First-principles data

With r²SCAN-D4//ωB97X-D3(BJ), we obtain for the gas-phase dissociative ionization e⁻ + Si(NMe2)(OMe)2 → Si(OMe)2⁺ + NMe2 + 2 e⁻ (remark: not checked against measurements) a reaction threshold energy from thermochemistry at 0 K of 10.27 eV.
Calculations on intact adsorbed COS on clean NiAl(110) surface (coverage 1.08 per nm²) with r²SCAN on r²SCAN+rVV10 geometries (remark: at best metastable, as a reacted form is lower) yield a WF after adsorption of 5.01 eV.
Calculations on the gas-phase dissociative electron attachment e⁻ + GeMe2Cl2 → GeMe2Cl⁻ + Cl with PBE0-D3(BJ)//ωB97X-D3(BJ) (remark: not checked against measurements) yield a reaction threshold energy from thermochemistry at 0 K of 2.32 eV.
Calculations on an isolated Rh adatom at an Cu-alloyed B-type step edge on Rh(111) (Cu in alternate edge sites) with transition-state theory on r²SCAN+rVV10 with PBEsol's prefactor (remark: this method missed its lab check on barriers; the adatom is metastable, as it's lower once it enters or rearranges the surface; the slab's magnetism may be an artefact; the added element's arrangement is assumed; the prefactor is assumed, and may be tenfold off; only a scale, as the barrier is under 3 kT) yield a k_ex,down per path (T = 100 °C) of 1.8e+11 s⁻¹, a k_ex,down per path (T = 250 °C) of 3.7e+11 s⁻¹ and a k_ex,down per path (T = 400 °C) of 5.5e+11 s⁻¹.